First-principles data

Formula & Space group & Case & Method & Hole mass (harmonic mean over directions) [m_e] & Largest spin moment on one atom [μB] \\
\hline
NdHI2 & R3m, No. 160 & in the unit cell of LaHI2 & LDA+U & 1.470 & 2.913 \\